amorphous In-Zn oxide (In:Zn = 5:1), In atom (bonded to 5 O; 3.44 Å from the defect) at an O vacancy holding one H (charge -1; as H on metal; the missing O was bonded to 3 In; nearest metals In at 1.8 Å, In at 2.1 Å, In at 2.4 Å, In at 3.4 Å and In at 3.6 Å)
functional: r²SCAN
remark: such values missed their lab check, which had only other elements; a learned potential made the glass; it may ionize in a larger cell; metals trap two of the electrons, and in HSE06 such forms are almost never as stable as charge +1
¹¹⁵In quadrupole coupling C_Q (eQV_zz/h): -390 MHz
ηQ: 0.39

In2O3 in the amorphous phase, In atom (bonded to 5 O; to 6 O without the defect; 2.81 Å from the defect) at an O vacancy holding one H (charge +1; as H on metal; the missing O was bonded to 4 In; nearest metals In at 2.0 Å, In at 2.3 Å, In at 2.4 Å, In at 2.8 Å and In at 4.0 Å)
functional: LAK on r²SCAN geometries
remark: such values missed their lab check, which had only other elements; a learned potential made the glass
¹¹⁵In quadrupole coupling C_Q (eQV_zz/h): 309 MHz

amorphous mixed oxide of indium, gallium and zinc in the atomic proportions 10:1:1, In atom (bonded to 6 O; 3.83 Å from the defect) at an O vacancy holding one H (charge +1; as H on metal; the missing O was bonded to 1 In, 1 Ga and 1 Zn; nearest metals Ga at 1.8 Å, Zn at 2.0 Å, In at 2.2 Å, In at 3.3 Å and In at 3.7 Å)
functional: HSE06 on r²SCAN geometries
remark: such values missed their lab check, which had only other elements; a learned potential made the glass; the structure isn't a minimum in HSE06
¹¹⁵In quadrupole coupling C_Q (eQV_zz/h): -339 MHz

amorphous mixed oxide of indium, gallium and zinc in the atomic proportions 5:1:6, In atom (with a share of the trapped electrons; neighbours O at 2.05, 2.18 and 2.21 Å; nearest metal In at 2.90 Å; 2.69 Å from the defect) at an O vacancy holding one H (charge -1; as H on metal; the missing O was bonded to 1 In and 2 Zn; nearest metals Zn at 1.9 Å, Zn at 2.0 Å, In at 2.4 Å, In at 2.7 Å and Zn at 2.8 Å)
functional: HSE06 on r²SCAN geometries
remark: such values missed their lab check, which had only other elements; a learned potential made the glass; metals trap two of the electrons, and in HSE06 such forms are almost never as stable as charge +1
¹¹⁵In quadrupole coupling C_Q (eQV_zz/h): -294 MHz
ηQ: 0.77

amorphous mixed oxide of indium, gallium and zinc in the atomic proportions 1:3:6, In atom (bonded to 6 O; 3.09 Å from the defect) at an O vacancy (charge +2; the missing O was bonded to 2 Ga and 1 Zn; nearest metals Ga at 1.8 Å, Zn at 1.9 Å, Ga at 2.7 Å, In at 3.1 Å and Zn at 3.1 Å)
functional: HSE06 on r²SCAN geometries
remark: such values missed their lab check, which had only other elements; a learned potential made the glass
¹¹⁵In quadrupole coupling C_Q (eQV_zz/h): 357 MHz

a-InGaZnO4 (low density, 5.24 g/cc), In atom (with a share of the trapped electrons; neighbours O at 2.07, 2.22, 2.50 and 2.51 Å; nearest metal Zn at 2.54 Å; 1.91 Å from the defect) at an O vacancy with one H 2.5 Å away (charge -1; as H on metal; the missing O was bonded to 1 In and 2 Zn; the metals nearest to the vacant site are Zn at 1.2 Å, In at 1.9 Å, Zn at 2.8 Å, Ga at 3.1 Å and Ga at 3.4 Å)
functional: r²SCAN
remark: such values missed their lab check, which had only other elements; a learned potential made the glass; metals trap two of the electrons, and in HSE06 such forms are almost never as stable as charge +1
¹¹⁵In quadrupole coupling C_Q (eQV_zz/h): -542 MHz
ηQ: 0.65

a-InZnO (In:Zn = 2:1), In atom (bonded to 6 O and 1 H; to 6 O without the defect; 2.11 Å from the defect) at interstitial H (charge -1; as H on metal; nearest metals In at 1.7 Å, Zn at 1.8 Å, In at 2.1 Å, In at 3.3 Å and In at 3.4 Å)
functional: LAK on r²SCAN geometries
remark: such values missed their lab check, which had only other elements; a learned potential made the glass; usually not the lowest form at this charge
¹¹⁵In quadrupole coupling C_Q (eQV_zz/h): -205 MHz

amorphous mixed oxide of indium, gallium and zinc in the atomic proportions 3:1:1, In atom (bonded to 6 O at 2.10 to 2.35 Å), defect-free quenched configuration #8
functional: LAK on r²SCAN geometries
remark: such values missed their lab check, which had only other elements; a learned potential made the glass
¹¹⁵In quadrupole coupling C_Q (eQV_zz/h): -197 MHz

amorphous In-Ga-Zn oxide (In:Ga:Zn = 3:2:1), In atom (bonded to 5 O; 4.00 Å from the defect) at interstitial H (charge -1; as H on metal; nearest metals Zn at 1.6 Å, In at 1.9 Å, In at 2.8 Å, Ga at 3.1 Å and In at 3.4 Å)
functional: r²SCAN
remark: such values missed their lab check, which had only other elements; a learned potential made the glass; usually not the lowest form at this charge; includes a lasting rearrangement of the glass; the sign means little, as η is near 1
¹¹⁵In quadrupole coupling C_Q (eQV_zz/h): -111 MHz
ηQ: 0.95

a-InGaO (In:Ga = 2:1), In atom (bonded to 5 O; 2.87 Å from the defect) at an O vacancy with one H 2.6 Å away (charge -1; as H on metal; the missing O was bonded to 2 In and 1 Ga; the metals nearest to the vacant site are In at 1.4 Å, In at 1.9 Å, Ga at 2.2 Å, In at 3.4 Å and In at 3.4 Å)
functional: HSE06 on r²SCAN geometries
remark: such values missed their lab check, which had only other elements; a learned potential made the glass; metals trap two of the electrons, and in HSE06 such forms are almost never as stable as charge +1
¹¹⁵In quadrupole coupling C_Q (eQV_zz/h): 304 MHz

a-InGaO (In:Ga = 1:1), In atom (bonded to 5 O; 3.99 Å from the defect) at an O vacancy holding two H (charge +2; as one H on metal and a hydroxyl; the missing O was bonded to 3 Ga; nearest metals Ga at 1.9 Å, Ga at 2.0 Å, Ga at 2.4 Å, In at 3.3 Å and Ga at 3.3 Å)
functional: HSE06 on r²SCAN geometries
remark: such values missed their lab check, which had only other elements; a learned potential made the glass
¹¹⁵In quadrupole coupling C_Q (eQV_zz/h): -183 MHz

a-InGaO (In:Ga = 3:1), In atom (bonded to 5 O; 3.00 Å from the defect) at interstitial H (charge -1; as a hydroxyl; nearest metals Ga at 2.3 Å, Ga at 2.4 Å, In at 2.8 Å, In at 3.0 Å and In at 3.1 Å)
functional: LAK on r²SCAN geometries
remark: such values missed their lab check, which had only other elements; a learned potential made the glass; it may ionize in a larger cell; metals trap two of the electrons, and in HSE06 such forms are almost never as stable as charge +1
¹¹⁵In quadrupole coupling C_Q (eQV_zz/h): 168 MHz

amorphous mixed oxide of indium, gallium and zinc in the atomic proportions 2:1:2, In atom (bonded to 6 O; 3.58 Å from the defect) at interstitial H (charge -1; as H on metal; nearest metals Zn at 1.7 Å, Ga at 2.0 Å, Zn at 2.0 Å, Ga at 3.1 Å and Zn at 3.2 Å)
functional: LAK on r²SCAN geometries
remark: such values missed their lab check, which had only other elements; a learned potential made the glass; usually not the lowest form at this charge
¹¹⁵In quadrupole coupling C_Q (eQV_zz/h): -272 MHz

a-InZnO (In:Zn = 1:1), In atom (bonded to 5 O; to 6 O without the defect; 2.52 Å from the defect) at an O vacancy (charge +2; the missing O was bonded to 4 In; nearest metals In at 2.3 Å, In at 2.5 Å, In at 2.7 Å, In at 2.8 Å and Zn at 3.1 Å)
functional: HSE06 on r²SCAN geometries
remark: such values missed their lab check, which had only other elements; a learned potential made the glass; includes a lasting rearrangement of the glass; the sign means little, as η is near 1
¹¹⁵In quadrupole coupling C_Q (eQV_zz/h): -192 MHz

a-InGaO (In:Ga = 1:2), In atom (bonded to 6 O; to 5 O without the defect; 3.99 Å from the defect) at an O vacancy holding one H (charge -1; as H on metal; the missing O was bonded to 3 In and 1 Ga; nearest metals Ga at 1.8 Å, In at 2.2 Å, In at 2.4 Å, In at 2.7 Å and Ga at 2.8 Å)
functional: HSE06 on r²SCAN geometries
remark: such values missed their lab check, which had only other elements; a learned potential made the glass; metals trap two of the electrons, and in HSE06 such forms are almost never as stable as charge +1; includes a lasting rearrangement of the glass
¹¹⁵In quadrupole coupling C_Q (eQV_zz/h): 81 MHz

amorphous In-Ga-Zn oxide (In:Ga:Zn = 1:4:1), In atom (bonded to 6 O at 2.07 to 2.48 Å), defect-free, quenched sample 4
functional: r²SCAN with semicore states
remark: such values missed their lab check, which had only other elements; a learned potential made the glass
¹¹⁵In quadrupole coupling C_Q (eQV_zz/h): 191 MHz

a-InZnO (In:Zn = 1:3), In atom (with a share of the trapped electrons; neighbours O at 2.12, 2.23, 2.26, 2.26 and 2.45 Å; nearest metal In at 3.04 Å; 2.0 Å from the defect) at an O vacancy (charge 0; the missing O was bonded to 2 In and 2 Zn; nearest metals In at 1.5 Å, In at 2.0 Å, Zn at 2.5 Å, Zn at 2.9 Å and Zn at 3.0 Å)
functional: LAK on r²SCAN geometries
remark: such values missed their lab check, which had only other elements; a learned potential made the glass; includes a lasting rearrangement of the glass
¹¹⁵In quadrupole coupling C_Q (eQV_zz/h): -211 MHz
ηQ: 0.68